Calculated properties

Compound	System	Method	Remark	Magnitude of the electrostatic potential drop across it [V]	out-of-plane distance Δz between the two surface atomic planes [Å]
an SnS-type monolayer of SiGeS2 (Si and S above, Ge and S below)	second-lowest form kept from a search in a 2×2 cell, on the polar form's lattice, space group P1	r²SCAN+rVV10	not checked against measurements; only roughly relaxed, and may have returned to the polar or another known form	0.26	3.17